Calculated properties

Crystal  Symmetry  Method  Average volume per atom [Å^3/atom]
Hf4C2N  C2/m  r2SCAN  13.9
cubic Ag₂O₄W  -  r2SCAN  14.6
Ca₄Mg₂O₄Os  #139  r2SCAN+rVV10  14.4
CaLa8Pd6  R-3  r2SCAN  28.1